Relaxed structures from a DFT study of the reaction N-H* + AlBr3 → N-AlBr2* + HBr (first ligand exchange) on β-Si3N4(0001) with 6.0 NH2 and 6.0 NH per nm²

They can include metastable forms, forms that only their symmetry keeps from distorting, and reference structures, such as a clean host or a free molecule. Many lattices were held, and may come from another functional. Learned potentials proposed many of the starting structures, and made any amorphous part.

A slab (1 Al, 3 Br, 45 H, 69 N and 45 Si atoms), relaxed in r2SCAN+rVV10 with the first 60 atoms held:
163
Lattice="13.1581 0 0 -6.5791 11.3953 0 0 0 25" pbc="T T F"
H 10.907 0.976 6
H 6.859 1.361 6
H 1.971 1.461 6
H 4.328 4.775 6
H 0.28 5.159 6
H 8.55 5.26 6
H -2.251 8.573 6
H 6.859 8.958 6
H 1.971 9.058 6
H 4.546 1.866 6.36
H -0.657 2.727 6.36
H 9.269 3.005 6.359
H -2.033 5.664 6.36
H 5.922 6.525 6.36
H 2.689 6.803 6.359
H 4.546 9.463 6.36
H -0.657 10.323 6.36
H -3.89 10.602 6.359
N 8.772 0 7.197
Si 10.487 0.212 7.197
Si 7.731 1.379 7.197
Si 1.52 2.207 7.197
N -0.203 2.392 7.197
N 4.609 2.426 7.197
N 8.752 2.779 7.197
N 2.193 3.798 7.197
Si 3.908 4.011 7.197
Si 1.152 5.177 7.197
Si 8.099 6.006 7.197
N -1.97 6.225 7.197
N 6.376 6.191 7.197
N 2.173 6.577 7.197
N -4.386 7.597 7.197
Si -2.672 7.809 7.197
Si 7.731 8.975 7.197
Si 1.52 9.804 7.197
N -0.203 9.989 7.197
N 4.609 10.023 7.197
N -4.406 10.375 7.197
N 4.386 0 8.649
N 10.985 1.02 8.649
N 1.97 1.372 8.649
N 6.783 1.406 8.649
Si 5.059 1.591 8.649
Si -1.152 2.42 8.649
Si 9.251 3.586 8.649
N -2.193 3.799 8.649
N 4.406 4.818 8.649
N 0.203 5.205 8.649
N 8.549 5.171 8.649
Si -1.52 5.389 8.649
Si 5.427 6.218 8.649
Si 2.672 7.384 8.649
N 4.386 7.597 8.649
N -2.173 8.617 8.649
N 1.97 8.969 8.649
N 6.782 9.003 8.649
Si 5.059 9.188 8.649
Si -1.152 10.017 8.649
Si -3.908 11.183 8.649
Si 10.493 0.202 10.104
Si 7.738 1.391 10.104
Si 1.503 2.21 10.102
N -0.222 2.391 10.095
N 4.621 2.415 10.093
N 8.763 2.789 10.093
N 2.191 3.801 10.129
Si 3.914 3.998 10.1
Si 1.157 5.188 10.102
Si 8.09 6.006 10.102
N -1.96 6.213 10.094
N 6.365 6.188 10.09
N 2.184 6.589 10.091
N -4.383 7.597 10.13
Si -2.663 7.797 10.103
Si 7.74 8.987 10.102
Si 1.503 9.803 10.098
N -0.22 9.989 10.094
N 4.613 10.008 10.1
N -4.402 10.392 10.094
N 2.192 11.39 10.14
Si 2.69 7.389 11.54
Si -1.183 10.019 11.544
N 4.375 0.01 11.634
N 10.983 1 11.56
N 1.948 1.385 11.555
N 6.799 1.416 11.559
Si 5.079 1.592 11.555
Si -1.164 2.407 11.561
Si 9.249 3.599 11.556
N -2.19 3.802 11.646
N 4.414 4.8 11.551
N 0.221 5.243 11.561
N 8.533 5.171 11.553
Si -1.504 5.391 11.56
Si 5.427 6.198 11.551
N 4.399 7.594 11.636
N -2.165 8.603 11.557
N 1.937 8.956 11.566
N 6.799 9.015 11.556
Si 5.083 9.183 11.557
Si -3.924 11.208 11.555
N -0.152 2.436 12.935
N 4.571 2.454 12.936
N 8.76 2.716 12.933
N 6.429 6.213 12.932
N -2.02 6.261 12.938
N 2.243 6.51 12.947
N 4.544 10.046 12.932
N -0.187 10.065 12.932
N -4.417 10.332 12.934
Si 10.479 0.233 13.037
Si 7.717 1.372 13.037
Si 1.541 2.218 13.023
Si 3.908 4.02 13.019
Si 1.15 5.164 13.024
Si 8.123 6.003 13.02
Si -2.684 7.835 13.026
Si 7.729 8.961 13.022
Si 1.497 9.84 12.981
N 2.202 3.808 13.169
N 8.772 7.594 13.171
N 2.189 11.381 13.208
H 3.074 6.303 13.52
H 4.162 1.823 13.627
H 9.509 2.676 13.627
H -0.49 3.11 13.623
H -2.449 5.627 13.616
H 6.077 6.877 13.621
H -3.67 10.299 13.629
H -0.496 10.8 13.576
H 4.48 9.468 13.764
H 2.04 7.833 14.037
N 10.911 1.161 14.413
N 6.717 1.292 14.423
N 2.111 1.395 14.425
N 4.329 4.95 14.404
N 0.145 5.122 14.415
N 8.69 5.175 14.42
N -2.284 8.747 14.428
N 1.665 8.741 14.425
N 6.742 8.889 14.433
H 11.89 1.39 14.524
H -0.571 5.834 14.488
H 0.678 8.469 14.522
H 1.792 0.449 14.585
H 6.05 2.026 14.607
H 8.386 4.225 14.58
H 5.299 5.159 14.59
H -1.378 9.155 14.591
H 6.199 9.693 14.715
H 7.188 8.482 15.245
H 10.523 0.814 15.282
H 7.109 0.901 15.27
H 2.086 1.94 15.277
H 3.804 4.79 15.254
H 0.648 5.042 15.291
H 8.693 5.712 15.277
H -2.739 8.49 15.292
Al 2.094 8.951 16.282
Br 4.149 9.872 16.655
Br 2.035 6.805 17.103
Br 0.366 10.238 17.071

A slab (45 H, 69 N and 45 Si atoms), relaxed in r2SCAN+rVV10 with the first 60 atoms held:
159
Lattice="13.1581 0 0 -6.5791 11.3953 0 0 0 25" pbc="T T F"
H 10.907 0.976 6
H 6.859 1.361 6
H 1.971 1.461 6
H 4.328 4.775 6
H 0.28 5.159 6
H 8.55 5.26 6
H -2.251 8.573 6
H 6.859 8.958 6
H 1.971 9.058 6
H 4.546 1.866 6.36
H -0.657 2.727 6.36
H 9.268 3.005 6.359
H -2.033 5.664 6.36
H 5.922 6.525 6.36
H 2.69 6.803 6.359
H 4.546 9.463 6.36
H -0.657 10.323 6.36
H -3.89 10.602 6.359
N 8.772 0 7.197
Si 10.487 0.212 7.197
Si 7.731 1.378 7.197
Si 1.52 2.207 7.197
N -0.203 2.392 7.197
N 4.609 2.426 7.197
N 8.752 2.779 7.197
N 2.193 3.798 7.197
Si 3.908 4.011 7.197
Si 1.152 5.177 7.197
Si 8.099 6.006 7.197
N -1.97 6.225 7.197
N 6.376 6.19 7.197
N 2.173 6.577 7.197
N -4.386 7.597 7.197
Si -2.672 7.809 7.197
Si 7.731 8.975 7.197
Si 1.52 9.804 7.197
N -0.203 9.989 7.197
N 4.609 10.023 7.197
N -4.406 10.375 7.197
N 4.386 0 8.649
N 10.985 1.02 8.649
N 1.97 1.372 8.649
N 6.782 1.406 8.649
Si 5.059 1.591 8.649
Si -1.152 2.42 8.649
Si 9.251 3.586 8.649
N -2.193 3.798 8.649
N 4.406 4.818 8.649
N 0.203 5.205 8.649
N 8.549 5.171 8.649
Si -1.52 5.39 8.649
Si 5.427 6.218 8.649
Si 2.672 7.384 8.649
N 4.386 7.597 8.649
N -2.173 8.617 8.649
N 1.97 8.969 8.649
N 6.782 9.003 8.649
Si 5.059 9.188 8.649
Si -1.152 10.017 8.649
Si -3.908 11.183 8.649
N 8.772 0 10.132
Si 10.493 0.2 10.102
Si 7.738 1.39 10.101
Si 1.506 2.208 10.102
N -0.219 2.392 10.094
N 4.617 2.413 10.094
N 8.76 2.792 10.094
N 2.193 3.799 10.132
Si 3.914 3.998 10.102
Si 1.159 5.189 10.102
Si 8.085 6.006 10.102
N -1.962 6.211 10.095
N 6.36 6.19 10.094
N 2.182 6.59 10.094
N -4.386 7.597 10.132
Si -2.664 7.797 10.102
Si 7.738 8.987 10.102
Si 1.506 9.804 10.102
N -0.219 9.989 10.094
N 4.617 10.01 10.095
N -4.399 10.389 10.094
N 4.386 0.001 11.646
N 10.991 1.002 11.556
N 1.951 1.376 11.556
N 6.795 1.42 11.556
Si 5.075 1.587 11.555
Si -1.163 2.408 11.556
Si 9.246 3.601 11.555
N -2.193 3.798 11.645
N 4.412 4.801 11.556
N 0.216 5.219 11.555
N 8.531 5.174 11.556
Si -1.504 5.385 11.556
Si 5.416 6.206 11.556
Si 2.668 7.4 11.556
N 4.386 7.597 11.647
N -2.167 8.6 11.556
N 1.951 8.972 11.555
N 6.795 9.016 11.556
Si 5.075 9.184 11.556
Si -1.163 10.006 11.556
Si -3.912 11.198 11.556
N -0.158 2.42 12.938
N 4.56 2.451 12.937
N 8.757 2.724 12.937
N -2.019 6.249 12.937
N 6.422 6.219 12.938
N 2.174 6.522 12.936
N -0.157 10.019 12.937
N 4.562 10.048 12.938
N -4.403 10.32 12.937
Si 10.477 0.226 13.018
Si 7.724 1.363 13.018
Si 1.536 2.209 13.018
Si 3.897 4.025 13.018
Si 1.144 5.161 13.018
Si 8.116 6.007 13.018
Si -2.682 7.823 13.018
Si 7.724 8.959 13.018
Si 1.537 9.806 13.018
N 8.772 0 13.182
N 2.193 3.798 13.183
N -4.386 7.597 13.182
H 4.132 1.817 13.614
H 9.519 2.672 13.614
H -0.498 3.102 13.618
H -2.443 5.617 13.617
H 2.932 6.476 13.619
H 6.086 6.903 13.617
H 4.14 9.414 13.619
H -3.643 10.272 13.618
H -0.494 10.702 13.617
N 10.917 1.129 14.425
N 6.721 1.297 14.424
N 2.099 1.375 14.423
N 4.338 4.927 14.425
N 0.142 5.092 14.424
N 8.68 5.173 14.424
N -2.24 8.727 14.423
N 6.719 8.891 14.423
N 2.096 8.971 14.424
H 6.044 2.038 14.545
H 8.375 4.217 14.549
H 1.787 8.016 14.548
H -1.259 8.938 14.549
H 6.047 9.636 14.55
H 1.791 0.421 14.556
H 11.898 1.335 14.562
H 5.318 5.136 14.558
H -0.534 5.831 14.559
H 10.48 0.813 15.28
H 7.218 1.103 15.284
H 2.048 1.908 15.281
H 3.907 4.601 15.281
H 0.629 4.869 15.282
H 8.604 5.703 15.282
H -2.665 8.402 15.281
H 7.214 8.689 15.282
H 2.02 9.5 15.283

A slab (1 Al, 2 Br, 44 H, 69 N and 45 Si atoms), relaxed in r2SCAN+rVV10 with the first 60 atoms held:
161
Lattice="13.1581 0 0 -6.5791 11.3953 0 0 0 25" pbc="T T F"
H 10.907 0.976 6
H 6.859 1.361 6
H 1.971 1.461 6
H 4.328 4.775 6
H 0.28 5.159 6
H 8.55 5.26 6
H -2.251 8.573 6
H 6.859 8.958 6
H 1.971 9.058 6
H 4.546 1.866 6.36
H -0.657 2.727 6.36
H 9.269 3.005 6.359
H -2.033 5.664 6.36
H 5.922 6.525 6.36
H 2.689 6.803 6.359
H 4.546 9.463 6.36
H -0.657 10.323 6.36
H -3.89 10.602 6.359
N 8.772 0 7.197
Si 10.487 0.212 7.197
Si 7.731 1.379 7.197
Si 1.52 2.207 7.197
N -0.203 2.392 7.197
N 4.609 2.426 7.197
N 8.752 2.779 7.197
N 2.193 3.798 7.197
Si 3.908 4.011 7.197
Si 1.152 5.177 7.197
Si 8.099 6.006 7.197
N -1.97 6.225 7.197
N 6.376 6.191 7.197
N 2.173 6.577 7.197
N -4.386 7.597 7.197
Si -2.672 7.809 7.197
Si 7.731 8.975 7.197
Si 1.52 9.804 7.197
N -0.203 9.989 7.197
N 4.609 10.023 7.197
N -4.406 10.375 7.197
N 4.386 0 8.649
N 10.985 1.02 8.649
N 1.97 1.372 8.649
N 6.783 1.406 8.649
Si 5.059 1.591 8.649
Si -1.152 2.42 8.649
Si 9.251 3.586 8.649
N -2.193 3.799 8.649
N 4.406 4.818 8.649
N 0.203 5.205 8.649
N 8.549 5.171 8.649
Si -1.52 5.389 8.649
Si 5.427 6.218 8.649
Si 2.672 7.384 8.649
N 4.386 7.597 8.649
N -2.173 8.617 8.649
N 1.97 8.969 8.649
N 6.782 9.003 8.649
Si 5.059 9.188 8.649
Si -1.152 10.017 8.649
Si -3.908 11.183 8.649
N 8.773 -0.001 10.115
Si 10.493 0.195 10.095
Si 7.738 1.384 10.092
Si 1.504 2.209 10.108
N -0.223 2.403 10.086
N 4.614 2.409 10.098
N 8.74 2.799 10.102
N 2.193 3.798 10.128
Si 3.913 4.001 10.104
Si 1.156 5.186 10.101
Si 8.087 6.007 10.105
N -1.963 6.217 10.097
N 6.364 6.188 10.094
N 2.189 6.577 10.084
N -4.379 7.597 10.136
Si -2.661 7.804 10.101
Si 7.743 8.986 10.103
Si 1.51 9.804 10.088
N -0.215 9.994 10.1
N 4.631 10.012 10.094
N -4.39 10.39 10.105
N 10.971 1.019 11.535
N 6.784 1.384 11.542
Si -1.203 2.433 11.521
N 0.203 5.216 11.549
Si 2.684 7.388 11.538
N 1.99 8.964 11.506
N 1.947 1.385 11.572
Si 5.067 1.58 11.554
Si 9.203 3.599 11.579
N 4.432 4.787 11.561
N 8.518 5.185 11.573
Si -1.514 5.394 11.564
Si 5.428 6.202 11.563
N 4.4 7.592 11.643
N -2.162 8.621 11.552
N 6.812 9.002 11.56
Si 5.091 9.182 11.555
Si -1.113 10.006 11.593
Si -3.913 11.208 11.569
N 10.919 3.816 11.651
N -2.184 11.387 11.686
N -0.215 2.457 12.88
N 6.432 6.234 12.949
N 2.179 6.498 12.904
N 4.618 10.062 12.934
N -4.416 10.339 12.949
Si 10.511 0.226 13.004
Si 7.729 1.274 12.976
Si 1.455 2.232 13.027
N 4.573 2.44 12.956
N 8.683 2.702 12.97
Si 3.891 4.019 13.021
Si 1.142 5.148 13.011
Si 8.124 6.028 13.036
N -1.998 6.282 12.957
Si -2.674 7.849 12.994
Si 7.72 8.977 13.039
Si 1.579 9.76 12.98
N -0.118 9.978 12.981
N 2.194 3.786 13.146
N 2.23 11.359 13.138
N -4.365 7.624 13.206
H 4.159 1.802 13.635
H 9.464 2.632 13.629
H -0.569 3.072 13.611
H -2.437 5.651 13.631
H 2.93 6.458 13.595
H 6.074 6.903 13.633
H 4.134 9.433 13.587
H -3.944 10.635 13.8
N 2.311 8.915 14.292
N 6.676 1.041 14.416
N 10.9 1.144 14.415
N 4.322 4.92 14.423
N 0.166 5.056 14.423
N 8.71 5.195 14.428
N 6.741 8.903 14.449
H 5.981 1.783 14.502
H 1.971 7.978 14.457
N -2.037 8.716 14.459
H 11.871 1.373 14.585
N 1.603 1.528 14.565
H 8.405 4.241 14.563
H 5.298 5.13 14.575
H -0.501 5.778 14.64
H 6.026 9.605 14.578
Al -0.838 10.487 14.606
H 1.288 0.579 14.711
H -1.322 8.103 14.857
H 2.41 1.703 15.142
H 0.606 4.672 15.248
H -2.767 8.77 15.169
H 2.257 9.43 15.162
H 10.461 0.798 15.261
H 7.249 1.068 15.261
H 3.862 4.637 15.279
H 8.671 5.721 15.292
H 7.212 8.673 15.313
Br 3.998 0.101 15.871
Br 0.303 9.807 16.586

A slab (1 Al, 2 Br, 44 H, 69 N and 45 Si atoms), relaxed in r2SCAN+rVV10 with the first 60 atoms held:
161
Lattice="13.1581 0 0 -6.5791 11.3953 0 0 0 25" pbc="T T F"
H 10.907 0.976 6
H 6.859 1.361 6
H 1.971 1.461 6
H 4.328 4.775 6
H 0.28 5.159 6
H 8.55 5.26 6
H -2.251 8.573 6
H 6.859 8.958 6
H 1.971 9.058 6
H 4.546 1.866 6.36
H -0.657 2.727 6.36
H 9.269 3.005 6.359
H -2.033 5.664 6.36
H 5.922 6.525 6.36
H 2.689 6.803 6.359
H 4.546 9.463 6.36
H -0.657 10.323 6.36
H -3.89 10.602 6.359
N 8.772 0 7.197
Si 10.487 0.212 7.197
Si 7.731 1.379 7.197
Si 1.52 2.207 7.197
N -0.203 2.392 7.197
N 4.609 2.426 7.197
N 8.752 2.779 7.197
N 2.193 3.798 7.197
Si 3.908 4.011 7.197
Si 1.152 5.177 7.197
Si 8.099 6.006 7.197
N -1.97 6.225 7.197
N 6.376 6.191 7.197
N 2.173 6.577 7.197
N -4.386 7.597 7.197
Si -2.672 7.809 7.197
Si 7.731 8.975 7.197
Si 1.52 9.804 7.197
N -0.203 9.989 7.197
N 4.609 10.023 7.197
N -4.406 10.375 7.197
N 4.386 0 8.649
N 10.985 1.02 8.649
N 1.97 1.372 8.649
N 6.783 1.406 8.649
Si 5.059 1.591 8.649
Si -1.152 2.42 8.649
Si 9.251 3.586 8.649
N -2.193 3.799 8.649
N 4.406 4.818 8.649
N 0.203 5.205 8.649
N 8.549 5.171 8.649
Si -1.52 5.389 8.649
Si 5.427 6.218 8.649
Si 2.672 7.384 8.649
N 4.386 7.597 8.649
N -2.173 8.617 8.649
N 1.97 8.969 8.649
N 6.782 9.003 8.649
Si 5.059 9.188 8.649
Si -1.152 10.017 8.649
Si -3.908 11.183 8.649
Si 10.493 0.201 10.095
Si 7.736 1.385 10.1
Si 1.504 2.209 10.095
N -0.223 2.384 10.099
N 4.623 2.42 10.098
N 8.761 2.786 10.094
N 2.193 3.795 10.109
Si 3.911 4.005 10.101
Si 1.159 5.183 10.095
Si 8.096 6.003 10.096
N -1.959 6.212 10.094
N 6.372 6.192 10.093
N 2.181 6.586 10.096
N -4.379 7.594 10.117
Si -2.661 7.795 10.098
Si 7.74 8.976 10.088
Si 1.509 9.802 10.108
N -0.22 9.993 10.095
N 4.626 10.016 10.114
N -4.405 10.386 10.098
N 2.193 11.394 10.124
N 1.937 1.374 11.546
Si 9.259 3.594 11.547
N 4.388 4.831 11.549
N 0.21 5.18 11.537
N 8.579 5.177 11.538
Si 5.419 6.222 11.548
N -2.171 8.606 11.548
N 6.798 8.961 11.54
Si -1.183 10.024 11.544
N 10.962 1.023 11.553
N 6.796 1.413 11.558
Si 5.074 1.606 11.57
Si -1.158 2.403 11.567
Si -1.497 5.381 11.55
Si 2.678 7.393 11.558
N 4.39 7.605 11.605
N 1.966 8.98 11.569
Si 5.074 9.188 11.6
Si -3.933 11.201 11.563
N 4.365 0.017 11.656
N -2.184 3.794 11.662
N 8.749 2.714 12.927
N 6.426 6.187 12.933
N -1.979 6.257 12.939
N 2.182 6.526 12.94
N -0.196 10.042 12.928
Si 10.466 0.143 12.956
Si 7.732 1.342 13.016
Si 1.548 2.216 13.006
N -0.171 2.383 12.981
N 4.588 2.488 12.958
Si 3.877 4.047 13.006
Si 1.148 5.18 12.999
Si 8.116 5.98 13.001
Si -2.661 7.82 13.011
Si 7.759 8.912 12.953
Si 1.485 9.789 13.03
N 4.682 10.049 13.019
N -4.457 10.325 12.954
N 2.176 3.811 13.095
N -4.363 7.563 13.138
N 2.198 11.366 13.149
H 4.096 1.856 13.603
H -0.452 3.143 13.61
H -2.37 5.625 13.636
H -0.512 10.753 13.59
H 9.374 2.876 13.709
H 5.893 5.746 13.703
H 2.072 7.202 13.714
H -3.72 10.312 13.661
H 6.192 7.928 14.257
N 6.76 1.259 14.429
H 11.909 1.337 14.439
N 2.253 1.452 14.375
N 4.451 4.867 14.431
N 0.169 5.096 14.419
N 8.63 5.157 14.433
N -2.285 8.737 14.417
N 6.696 8.815 14.392
N 1.714 8.853 14.442
N 11.127 0.683 14.526
H 6.037 1.945 14.586
H 8.172 4.279 14.641
H -0.483 5.85 14.588
H -1.344 9.07 14.557
H 1.875 0.56 14.669
H 3.866 5.623 14.768
Al 5.383 10.208 14.782
H 0.882 8.65 14.977
H 2.51 8.977 15.06
H 2.235 2.058 15.189
H 4.702 4.261 15.202
H 7.274 8.694 15.223
H 7.179 0.908 15.278
H 10.497 1.001 15.255
H 0.678 4.856 15.26
H 8.628 5.748 15.256
H -2.738 8.477 15.282
Br -6.194 11.166 16.397
Br 4.203 9.047 16.483

A slab (1 Al, 2 Br, 44 H, 69 N and 45 Si atoms), relaxed in r2SCAN+rVV10 with the first 60 atoms held:
161
Lattice="13.1581 0 0 -6.5791 11.3953 0 0 0 25" pbc="T T F"
H 10.907 0.976 6
H 6.859 1.361 6
H 1.971 1.461 6
H 4.328 4.775 6
H 0.28 5.159 6
H 8.55 5.26 6
H -2.251 8.573 6
H 6.859 8.958 6
H 1.971 9.058 6
H 4.546 1.866 6.36
H -0.657 2.727 6.36
H 9.269 3.005 6.359
H -2.033 5.664 6.36
H 5.922 6.525 6.36
H 2.689 6.803 6.359
H 4.546 9.463 6.36
H -0.657 10.323 6.36
H -3.89 10.602 6.359
N 8.772 0 7.197
Si 10.487 0.212 7.197
Si 7.731 1.379 7.197
Si 1.52 2.207 7.197
N -0.203 2.392 7.197
N 4.609 2.426 7.197
N 8.752 2.779 7.197
N 2.193 3.798 7.197
Si 3.908 4.011 7.197
Si 1.152 5.177 7.197
Si 8.099 6.006 7.197
N -1.97 6.225 7.197
N 6.376 6.191 7.197
N 2.173 6.577 7.197
N -4.386 7.597 7.197
Si -2.672 7.809 7.197
Si 7.731 8.975 7.197
Si 1.52 9.804 7.197
N -0.203 9.989 7.197
N 4.609 10.023 7.197
N -4.406 10.375 7.197
N 4.386 0 8.649
N 10.985 1.02 8.649
N 1.97 1.372 8.649
N 6.783 1.406 8.649
Si 5.059 1.591 8.649
Si -1.152 2.42 8.649
Si 9.251 3.586 8.649
N -2.193 3.799 8.649
N 4.406 4.818 8.649
N 0.203 5.205 8.649
N 8.549 5.171 8.649
Si -1.52 5.389 8.649
Si 5.427 6.218 8.649
Si 2.672 7.384 8.649
N 4.386 7.597 8.649
N -2.173 8.617 8.649
N 1.97 8.969 8.649
N 6.782 9.003 8.649
Si 5.059 9.188 8.649
Si -1.152 10.017 8.649
Si -3.908 11.183 8.649
Si 10.492 0.201 10.095
Si 7.736 1.385 10.101
Si 1.504 2.209 10.095
N -0.223 2.385 10.099
N 4.623 2.42 10.098
N 8.761 2.786 10.094
N 2.194 3.795 10.109
Si 3.911 4.006 10.101
Si 1.16 5.183 10.095
Si 8.095 6.003 10.096
N -1.959 6.211 10.094
N 6.371 6.192 10.093
N 2.181 6.586 10.097
N -4.38 7.594 10.117
Si -2.662 7.795 10.098
Si 7.74 8.976 10.088
Si 1.508 9.801 10.109
N -0.22 9.994 10.094
N 4.627 10.016 10.114
N -4.405 10.386 10.098
N 2.193 11.393 10.124
N 1.937 1.374 11.545
Si 9.26 3.594 11.546
N 4.388 4.831 11.549
N 0.21 5.181 11.537
N 8.579 5.177 11.538
Si 5.419 6.223 11.548
N -2.172 8.607 11.548
N 6.798 8.961 11.54
Si -1.184 10.024 11.543
N 10.961 1.024 11.552
N 6.796 1.412 11.558
Si 5.074 1.606 11.569
Si -1.157 2.403 11.567
Si -1.496 5.381 11.55
Si 2.678 7.394 11.559
N 4.39 7.606 11.607
N 1.964 8.98 11.57
Si 5.074 9.189 11.6
Si -3.933 11.202 11.562
N 4.365 0.017 11.655
N -2.184 3.794 11.662
N 8.75 2.713 12.927
N 6.426 6.188 12.934
N -1.979 6.257 12.938
N 2.182 6.525 12.94
N -0.196 10.039 12.927
Si 10.466 0.144 12.955
Si 7.732 1.342 13.017
Si 1.548 2.215 13.006
N -0.171 2.381 12.981
N 4.588 2.487 12.957
Si 3.877 4.046 13.006
Si 1.148 5.179 13
Si 8.116 5.981 13.001
Si -2.66 7.82 13.011
Si 7.759 8.912 12.953
Si 1.485 9.789 13.032
N 4.685 10.051 13.019
N -4.457 10.325 12.953
N 2.176 3.81 13.094
N -4.363 7.563 13.138
N 2.198 11.365 13.15
H 4.097 1.855 13.601
H -0.454 3.136 13.613
H -2.367 5.624 13.637
H -0.515 10.746 13.591
H 9.372 2.878 13.709
H 5.894 5.743 13.703
H 2.089 7.195 13.719
H -3.72 10.313 13.66
H 6.197 7.928 14.264
N 6.761 1.261 14.43
N 2.254 1.452 14.375
N 4.451 4.863 14.432
N 0.169 5.095 14.419
N 8.63 5.156 14.433
N -2.285 8.736 14.418
N 6.698 8.817 14.394
N 1.712 8.86 14.448
N 11.121 0.683 14.528
H 11.902 1.339 14.453
H 6.034 1.943 14.586
H 8.169 4.278 14.638
H -0.486 5.846 14.591
H -1.345 9.073 14.56
H 1.876 0.56 14.67
H 3.87 5.62 14.773
Al 5.382 10.209 14.782
H 0.878 8.601 14.954
H 2.492 8.991 15.084
H 2.238 2.058 15.189
H 4.703 4.255 15.201
H 7.278 8.702 15.225
H 7.178 0.91 15.28
H 10.484 0.992 15.255
H 0.671 4.844 15.261
H 8.63 5.744 15.257
H -2.74 8.477 15.281
Br -6.199 11.172 16.398
Br 4.204 9.045 16.483

A slab (1 Al, 2 Br, 44 H, 69 N and 45 Si atoms), relaxed in r2SCAN+rVV10 with the first 60 atoms held:
161
Lattice="13.1581 0 0 -6.5791 11.3953 0 0 0 25" pbc="T T F"
H 10.907 0.976 6
H 6.859 1.361 6
H 1.971 1.461 6
H 4.328 4.775 6
H 0.28 5.159 6
H 8.55 5.26 6
H -2.251 8.573 6
H 6.859 8.958 6
H 1.971 9.058 6
H 4.546 1.866 6.36
H -0.657 2.727 6.36
H 9.268 3.005 6.359
H -2.033 5.664 6.36
H 5.922 6.525 6.36
H 2.69 6.803 6.359
H 4.546 9.463 6.36
H -0.657 10.323 6.36
H -3.89 10.602 6.359
N 8.772 0 7.197
Si 10.487 0.212 7.197
Si 7.731 1.378 7.197
Si 1.52 2.207 7.197
N -0.203 2.392 7.197
N 4.609 2.426 7.197
N 8.752 2.779 7.197
N 2.193 3.798 7.197
Si 3.908 4.011 7.197
Si 1.152 5.177 7.197
Si 8.099 6.006 7.197
N -1.97 6.225 7.197
N 6.376 6.19 7.197
N 2.173 6.577 7.197
N -4.386 7.597 7.197
Si -2.672 7.809 7.197
Si 7.731 8.975 7.197
Si 1.52 9.804 7.197
N -0.203 9.989 7.197
N 4.609 10.023 7.197
N -4.406 10.375 7.197
N 4.386 0 8.649
N 10.985 1.02 8.649
N 1.97 1.372 8.649
N 6.782 1.406 8.649
Si 5.059 1.591 8.649
Si -1.152 2.42 8.649
Si 9.251 3.586 8.649
N -2.193 3.798 8.649
N 4.406 4.818 8.649
N 0.203 5.205 8.649
N 8.549 5.171 8.649
Si -1.52 5.39 8.649
Si 5.427 6.218 8.649
Si 2.672 7.384 8.649
N 4.386 7.597 8.649
N -2.173 8.617 8.649
N 1.97 8.969 8.649
N 6.782 9.003 8.649
Si 5.059 9.188 8.649
Si -1.152 10.017 8.649
Si -3.908 11.183 8.649
N 8.771 0 10.125
Si 10.49 0.204 10.101
Si 7.734 1.389 10.108
Si 1.513 2.206 10.101
N -0.216 2.382 10.099
N 4.613 2.415 10.097
N 8.764 2.791 10.095
N 2.189 3.799 10.109
Si 3.909 4.001 10.095
Si 1.161 5.19 10.096
Si 8.082 6.005 10.098
N -1.961 6.219 10.099
N 6.358 6.187 10.095
N 2.177 6.596 10.099
N 8.767 7.593 10.117
Si -2.675 7.802 10.089
Si 7.73 8.98 10.097
Si 1.506 9.804 10.096
N -0.219 9.977 10.115
N 4.611 10.011 10.094
N -4.403 10.379 10.093
N 1.99 1.381 11.549
Si 9.272 3.61 11.543
N 4.381 4.823 11.538
N 0.221 5.232 11.545
N 8.539 5.175 11.548
N -2.217 8.624 11.541
N 6.773 8.973 11.538
Si 5.062 9.175 11.547
Si -3.899 11.187 11.549
N 10.984 1.004 11.559
N 6.795 1.404 11.57
Si 5.064 1.58 11.559
Si -1.147 2.399 11.57
Si -1.492 5.401 11.563
Si 5.408 6.202 11.551
Si 2.66 7.397 11.567
N 1.984 8.987 11.553
Si -1.158 10.002 11.601
N -2.187 11.386 11.606
N -2.168 3.808 11.655
N 4.377 7.591 11.663
N 4.559 2.442 12.941
N 8.794 2.745 12.926
N 6.408 6.183 12.939
N 4.553 10.057 12.927
N -4.434 10.333 12.935
Si 10.454 0.229 13.017
Si 7.736 1.415 13.031
Si 1.566 2.215 13.006
N -0.14 2.379 12.958
Si 3.911 4.011 13
Si 1.145 5.149 13.006
Si 8.102 5.991 13.011
N -1.989 6.293 12.954
N 2.15 6.553 12.981
Si -2.741 7.815 12.954
Si 7.7 8.973 13.002
N -0.217 9.909 13.02
Si 1.47 9.855 12.957
N 2.212 3.806 13.094
N 8.731 7.594 13.14
N 8.744 0.009 13.152
H 9.567 2.666 13.589
H -0.44 3.122 13.602
H 2.949 6.415 13.609
H 6.057 6.84 13.635
H 5.194 2.193 13.717
H -2.369 5.661 13.661
H 4.383 9.434 13.709
H -4.551 11.017 13.703
H -2.809 9.661 14.264
N 10.869 1.111 14.43
N 1.987 1.308 14.431
N 6.816 1.686 14.446
N 0.133 4.92 14.375
N 4.329 4.9 14.419
N 8.707 5.205 14.416
H 1.787 8.007 14.439
N -2.292 8.782 14.395
N 6.728 8.941 14.433
N 1.609 9.011 14.525
H 11.822 1.402 14.586
H 8.53 4.222 14.553
H 5.307 5.095 14.587
H 6.197 9.777 14.64
H -0.451 5.693 14.672
H 2.933 1.436 14.773
Al -0.427 9.221 14.782
H 7.023 2.532 14.957
H 6.542 0.942 15.081
H 1.334 1.391 15.2
H 0.666 4.628 15.188
H -2.682 8.338 15.226
H 10.352 0.935 15.279
H 3.867 4.582 15.262
H 8.704 5.724 15.283
H 7.238 8.645 15.258
H 2.195 9.401 15.256
Br -0.388 7.373 16.4
Br -0.827 10.823 16.485
